{"formula": "NaTiSi2O6", "sg": "C2/c", "case": "+1.5% uniaxial strain along [100]", "xc": "MACE-MPA-0 (machine-learned potential)", "energy relative to the unstrained cell [meV/atom]": 1.058, "uniaxial stress, positive in tension [GPa]": 2.004}
{"formula": "TaNbCN", "sg": "No. 156", "case": "uniaxially strained by +1.2% along [0001]", "xc": "PET-OMat-S (machine-learned potential)", "energy relative to the unstrained cell [meV/atom]": 3.192, "uniaxial stress, positive in tension [GPa]": 7.326}
{"formula": "Sc2AlN3", "sg": "No. 139", "case": "uniaxially strained by +1% along [110]", "xc": "r²SCAN", "energy relative to the unstrained cell [meV/atom]": 1.052, "uniaxial stress, positive in tension [GPa]": 3.215}
{"formula": "zinc-blende GaAs", "sg": "F-43m", "case": "+3% biaxial strain in the (001) plane", "xc": "SevenNet-0 (machine-learned potential)", "energy relative to the unstrained cell [meV/atom]": 10.72, "mean in-plane stress, positive in tension [GPa]": 2.366}
{"formula": "B2 CoFe", "sg": "No. 221", "case": "uniaxially strained by +1.6% along [001]", "xc": "MEAM (force field)", "energy relative to the unstrained cell [meV/atom]": 0.731, "uniaxial stress, positive in tension [GPa]": 1.224}
{"formula": "HfTiSe2Te2", "case": "sheet, uniaxial strain εxx = +1%, x ∥ shortest lattice vector", "xc": "SevenNet-l3i5 (machine-learned potential)", "energy relative to the unstrained cell [meV/atom]": 0.499, "uniaxial stress, positive in tension [N/m]": 0.382}
{"formula": "CoNiSb6", "sg": "No. 12", "case": "ε_biax = -1% in the (001) plane", "xc": "PET-OMat-S (machine-learned potential)", "energy relative to the unstrained cell [meV/atom]": 2.367, "mean in-plane stress, positive in tension [GPa]": -1.581}
{"formula": "LaBrCl2", "sg": "No. 6", "case": "uniaxially strained by -3% along [100]", "xc": "SevenNet-0 (machine-learned potential)", "energy relative to the unstrained cell [meV/atom]": 2.162, "uniaxial stress, positive in tension [GPa]": -0.796}
{"formula": "ordered Sn0.375Ge0.625", "sg": "No. 6", "case": "ε_biax = +0.5% in the (001) plane", "xc": "PET-OMAD-S (machine-learned potential)", "energy relative to the unstrained cell [meV/atom]": 0.423, "mean in-plane stress, positive in tension [GPa]": 0.484}
{"formula": "Sc2Ge2Te5", "sg": "No. 164", "case": "ε_biax = +1.2% in the (0001) plane", "xc": "LDA", "energy relative to the unstrained cell [meV/atom]": 2.273, "mean in-plane stress, positive in tension [GPa]": 1.101}
{"formula": "ordered AlSe0.5S0.5", "sg": "No. 187", "case": "ε_biax = +2.4% in the (0001) plane", "xc": "PBE+D3(BJ)", "energy relative to the unstrained cell [meV/atom]": 9.552, "mean in-plane stress, positive in tension [GPa]": 2.718}
{"formula": "WMoS4", "sg": "P-6m2", "case": "+3% biaxial strain in the (0001) plane, other dimensions held", "xc": "GFN1-xTB (tight binding)", "remark": "doubtful: it relaxed to a cell whose proportions differ from the given one's by over 8%", "energy relative to the unstrained cell [meV/atom]": 20.04, "mean in-plane stress, positive in tension [GPa]": 5.848}
{"formula": "Pb2HfTiO6", "sg": "No. 107", "case": "ε_biax = +2% in the (100) plane", "xc": "PET-OMAD-S+D3(BJ) (machine-learned potential)", "energy relative to the unstrained cell [meV/atom]": 7.314, "mean in-plane stress, positive in tension [GPa]": 4.434}
{"formula": "Fe2Pt3Ni3", "sg": "No. 99", "case": "ε_biax = +2% in the (001) plane", "xc": "PET-OMat-S (machine-learned potential)", "energy relative to the unstrained cell [meV/atom]": 7.008, "mean in-plane stress, positive in tension [GPa]": 3.999}
{"formula": "Ba2SrTi3O9", "sg": "No. 99", "case": "ε_biax = -1.5% in the (100) plane", "xc": "rigid-ion Morse (force field)", "remark": "doubtful", "energy relative to the unstrained cell [meV/atom]": 4.035, "mean in-plane stress, positive in tension [GPa]": -3.518}
{"formula": "ordered Ga1.5Al0.5O3", "sg": "No. 8", "case": "uniaxially strained by -1.6% along [010]", "xc": "PET-MAD-S 1.6+D3(BJ) (machine-learned potential)", "energy relative to the unstrained cell [meV/atom]": 2.509, "uniaxial stress, positive in tension [GPa]": -5.030}
{"formula": "C54-titanium disilicide", "case": "uniaxially strained by +1.2% along [100]", "xc": "PET-OMAD-S (machine-learned potential)", "energy relative to the unstrained cell [meV/atom]": 1.752, "uniaxial stress, positive in tension [GPa]": 3.352}
{"formula": "Si2C3", "sg": "No. 119", "case": "uniaxially strained by -1.2% along [001]", "xc": "GGA-PBEsol", "energy relative to the unstrained cell [meV/atom]": 1.839, "uniaxial stress, positive in tension [GPa]": -4.989}
{"formula": "chalcopyrite copper gallium diselenide", "sg": "No. 122", "case": "ε_biax = -1.6% in the (001) plane", "xc": "GGA-PBEsol", "energy relative to the unstrained cell [meV/atom]": 3.059, "mean in-plane stress, positive in tension [GPa]": -1.397}
{"formula": "ordered In0.5Al0.5N", "sg": "No. 156", "case": "uniaxially strained by +2% along [0001]", "xc": "PET-OMat-S (machine-learned potential)", "energy relative to the unstrained cell [meV/atom]": 4.639, "uniaxial stress, positive in tension [GPa]": 5.603}
{"formula": "hexagonal WC", "sg": "P-6m2", "case": "+1.2% shear strain between [1-100] and [11-20]", "xc": "SevenNet-0 (machine-learned potential)", "energy relative to the unstrained cell [meV/atom]": 0.494, "shear stress [GPa]": 1.248}
{"formula": "ordered Ta0.5Nb0.5Al5", "sg": "No. 149", "case": "+2.25% biaxial strain parallel to (0001), zero out-of-plane strain", "xc": "PET-OMAD-S (machine-learned potential)", "energy relative to the unstrained cell [meV/atom]": 11.03, "mean in-plane stress, positive in tension [GPa]": 4.747}
{"formula": "GeSi2O6", "sg": "C2", "case": "-0.75% biaxial strain in the (100) plane", "xc": "GGA-PBE", "energy relative to the unstrained cell [meV/atom]": 0.539, "mean in-plane stress, positive in tension [GPa]": -0.656}
{"formula": "orthorhombic lanthanum dititanate", "sg": "No. 36", "case": "ε_biax = -1.5% in the (010) plane", "xc": "GGA-PBEsol", "energy relative to the unstrained cell [meV/atom]": 6.727, "mean in-plane stress, positive in tension [GPa]": -5.963}